According to TPSS, InAl5Sb2As4 (space group Pm) has an orientationally averaged effective hole mass (harmonic average) of 0.200 m₀.